* tetragonal In4BAs5 (space group No. 82): r2SCAN meta-GGA E_form -0.25 eV per atom
* monoclinic Ca4PAsBr2 (space group No. 10): PET-OMAD-S (machine-learned potential) E_form -1.63 eV per atom
* SrMg2PAs (space group P3m1): PET-MAD-S 1.6 (machine-learned potential) E_form -1.16 eV per atom
* YVO4 (space group P4/nbm): TM E_form -3.04 eV per atom
* orthorhombic ordered Sn0.5Ge0.125Si0.375 (space group No. 25): r2SCAN meta-GGA E_form 0.13 eV per atom
* trigonal ZrHf2S2Se4 (space group No. 156): r²SCAN+D3(BJ) E_form -1.67 eV per atom
* Zn3Zr2TiN6 (space group P31m): r²SCAN+D3(BJ)-ATM E_form -1.12 eV per atom
* In2GaBP3Sb (space group Amm2): GGA-PBEsol E_form -0.04 eV per atom
* monoclinic AsP3Te6 (space group No. 6): r²SCAN+D3(BJ) E_form 0.14 eV per atom
* tetragonal BaLi2SiS4 (space group No. 121): r2SCAN meta-GGA E_form -1.62 eV per atom
* tetragonal Rh2RuCuZr8 (space group No. 139): DFT-LDA E_form -0.42 eV per atom
* trigonal Ta2LiNaS4 (space group No. 164): PET-MAD-S 1.6 (machine-learned potential) E_form -1.44 eV per atom